NH$_{4}$⁺-assisted Si–O cleavage by aqueous HF$_{2}$⁻ in the Si(OSiH$_{3}$)$_{3}$-OSiH$_{3}$ model of SiO$_{2}$, explicit solvation by 3 extra waters, 1 molar etchant in preassociated form, associative channel / PBE0-D3(BJ)/SMD//B3LYP-D4 (remark: this method missed its lab check; the change with temperature is unreliable) / lg(k/s⁻¹) per bond from Eyring theory at 80 °C and c(preassociated etchant) = 1 mol/L 1.8
the aqueous cleavage of the Ga-N bond of Ga(OH)F(H2O)-NHGa(OH)2(H2O) (a cluster model of GaN) by HF with H3O⁺, 3 further explicit waters, etchant at 1 mol/L, its parts already together, a path on which the metal first binds the new group / PBE0-D3(BJ)/SMD//B3LYP-D4 (remark: this method missed its lab check; the change with temperature is unreliable; the metal has fewer neighbors than in many solids, so may react far more easily than its film; the metal may hold too few waters; ωB97M-V's barriers on metals are below measured ones; forms with a further bridge, which can be much lower, were left out) / lg(k/s⁻¹) per bond from Eyring theory at 80 °C and c(preassociated etchant) = 1 mol/L 0.6
aqueous cleavage of the Sn-O bond of Sn(CH3)2(OH)-OSn(OH)2CH3 (a cluster model of a tin-oxo resist) by F⁻, with 3 extra explicit water molecules and 1 M etchant, route where the new group first attaches to the metal / LC-ωPBE-D3(BJ)/SMD//B3LYP-D4 (remark: this method missed its lab check; the change with temperature is unreliable; rough, as its top isn't a saddle; the metal has fewer neighbors than in many solids, so may react far more easily than its film; the metal may hold too few waters; ωB97M-V's barriers on metals are below measured ones; forms with a further bridge, which can be much lower, were left out) / base-10 logarithm of the per-bond Eyring rate in s⁻¹ at 80 °C and an etchant concentration of 1 mol L⁻¹ 7.2
Hf-O bond breaking in the cluster Hf(OH)$_{3}$-OY(OH)$_{2}$(H$_{2}$O), modelling doped or mixed HfO$_{2}$, by H$_{2}$O$_{2}$ in aqueous solution, the O-O bond of H$_{2}$O$_{2}$ kept intact, with 3 extra explicit water molecules and 1 M etchant, route where the new group first attaches to the metal / r2SCAN-D4/SMD//B3LYP-D4 (remark: this method missed its lab check; the change with temperature is unreliable; the metal has fewer neighbors than in many solids, so may react far more easily than its film; the metal may hold too few waters; ωB97M-V's barriers on metals are below measured ones; forms with a further bridge, which can be much lower, were left out) / base-10 logarithm of the per-bond Eyring rate in s⁻¹ at 80 °C and an etchant concentration of 1 mol L⁻¹ 4.3
H$_{3}$O⁺-mediated Si–C bond hydrolysis in Si(OH)$_{3}$–CH$_{3}$ (low-k SiCOH cluster model) in aqueous solution, etchant at 1 mol/L, no additional explicit waters, direct adduct-free path / r2SCAN-D4/SMD//B3LYP-D4 (remark: this method missed its lab check; the change with temperature is unreliable; a structure keeps a stray imaginary mode; with so few waters the barrier may be far off) / base-10 logarithm of the per-bond Eyring rate in s⁻¹ at 80 °C and an etchant concentration of 1 mol L⁻¹ -4.6 / base-10 logarithm of the per-bond Eyring rate in s⁻¹ at 160 °C and an etchant concentration of 1 mol L⁻¹ -1.7
oxidation of Si(OSiH$_{3}$)$_{2}$(SiH$_{3}$)-H at its Si-H bond by the ClO⁻ anion in aqueous solution (Si native oxide cluster model), 3 additional explicit water molecules, 1 M etchant, stepwise oxidation / r2SCAN-D4/SMD//B3LYP-D4 (remark: this method missed its lab check; the change with temperature is unreliable; only the oxidant's O transfer was searched, and its Cl transfer may be much faster) / base-10 logarithm of the per-bond Eyring rate in s⁻¹ at 80 °C and an etchant concentration of 1 mol L⁻¹ 6.2
the aqueous cleavage of the Si-N bond of Si(SiH3)3-NHSiH3 (a cluster model of silicon-rich nitride) by HF, 3 further explicit waters, etchant at 1 mol/L, associative path / LC-ωPBE-D3(BJ)/SMD//B3LYP-D4 (remark: this method missed its lab check; the change with temperature is unreliable; ωB97M-V's Si-N barriers are far below those from measured etch rates) / base-10 logarithm of the per-bond Eyring rate in s⁻¹ at 80 °C and an etchant concentration of 1 mol L⁻¹ 2.7
oxidation of the Si-Ge bond in the SiGe cluster model Si(OH)F$_{2}$-GeH$_{3}$ by aqueous peracetic acid, 3 additional explicit water molecules, 1 M etchant, stepwise oxidation / r2SCAN-D4/SMD//B3LYP-D4 (remark: this method missed its lab check; the change with temperature is unreliable; ωB97M-V's barriers for Ge and SiGe are far above those from measured etch rates) / base-10 logarithm of the per-bond Eyring rate in s⁻¹ at 80 °C and an etchant concentration of 1 mol L⁻¹ 5.8
joint attack of aqueous HF and H$_{3}$O⁺ on cluster-modeled low-k organosilicate (Si(OSiH$_{3}$)$_{2}$(CH$_{3}$)-OSiH$_{3}$) with Si-O bond rupture, explicit solvation by 3 extra waters, 1 molar etchant in preassociated form, associative channel / PBE0-D3(BJ)/SMD//B3LYP-D4 (remark: this method missed its lab check; the change with temperature is unreliable) / lg(k/s⁻¹) per bond from Eyring theory at 80 °C and c(preassociated etchant) = 1 mol/L -2.3
aqueous oxidation of the Si-Si bond of SiF3-SiH2CH3 (a cluster model of carbon-doped silicon) by H2O2, 3 additional explicit water molecules, 1 M etchant, stepwise oxidation / PBE0-D3(BJ)/SMD//B3LYP-D4 (remark: this method missed its lab check; the change with temperature is unreliable) / base-10 logarithm of the per-bond Eyring rate in s⁻¹ at 80 °C and an etchant concentration of 1 mol L⁻¹ 2.7
the aqueous cleavage of the Si-N bond of Si(NHSiH3)(OH)2-NHSiH3 (a cluster model of silicon nitride) by HF with H3PO4, 3 further explicit waters, etchant at 1 mol/L, its parts already together, associative path / ωB97M-V/C-PCM//B3LYP-D4 (remark: this method missed its lab check; the change with temperature is unreliable; ωB97M-V's Si-N barriers are far below those from measured etch rates) / lg(k/s⁻¹) per bond from Eyring theory at 80 °C and c(preassociated etchant) = 1 mol/L 5.3 / lg(k/s⁻¹) per bond from Eyring theory at 160 °C and c(preassociated etchant) = 1 mol/L 4.6
aqueous oxidation of the Si-P bond of SiH2(OH)-PH2 (a cluster model of phosphorus-doped silicon) by H2O2 with HCl, multi-step oxidation pathway, 3 extra explicit waters, 1 mol L⁻¹ pre-associated etchant / LC-ωPBE-D3(BJ)/SMD//B3LYP-D4 (remark: this method missed its lab check; the change with temperature is unreliable) / lg(k/s⁻¹) per bond from Eyring theory at 80 °C and c(preassociated etchant) = 1 mol/L -5.4